Calculated properties

According to DFT (PBEsol), Ru7Nb4Ta3 (P4mm) (remark: doubtful: it includes the strain energy of another functional's geometry) has an enthalpy of formation of -0.24 eV/atom. According to DFT (PBE), MoSeTe (P63mc) (remark: doubtful: it includes the strain energy of another functional's geometry) has an enthalpy of formation of -0.38 eV/atom. According to DFT (PBEsol), Sn8AgCo (C222) has an enthalpy of formation of -0.07 eV/atom. At the PET-MAD-S 1.6 (machine-learned potential) level, AlB3As4 (Pmm2) (remark: doubtful: it includes the strain energy of another functional's geometry) shows an enthalpy of formation of 0.28 eV/atom. According to r2SCAN+rVV10+SOC, HgPbS2 (R-3m) (remark: doubtful: it includes the strain energy of another functional's geometry) has an enthalpy of formation of -0.37 eV/atom. At the DFT-LDA level, Ru2SiO (P-6m2) (remark: doubtful: it includes the strain energy of another functional's geometry) shows an enthalpy of formation of -0.36 eV/atom. According to PET-OMat-S (machine-learned potential), RuGe2 (Fm-3m) has an enthalpy of formation of -0.04 eV/atom. According to r2SCAN+rVV10, NbInBa2O6 (P4/mmm) has an enthalpy of formation of -2.91 eV/atom. At the PET-OMat-S (machine-learned potential) level, W5Ge3 (P6_3/mcm) shows an enthalpy of formation of 0.33 eV/atom. According to SevenNet-l3i5+D3(BJ) (machine-learned potential), In7NP3As3 (Imm2) has an enthalpy of formation of -0.10 eV/atom. At the TPSS level, RhNb (Pmma) (remark: doubtful: it includes the strain energy of another functional's geometry) shows an enthalpy of formation of -0.36 eV/atom. According to MACE-MPA-0 (machine-learned potential), TaHfSi2 (Pmmm) has an enthalpy of formation of -0.31 eV/atom.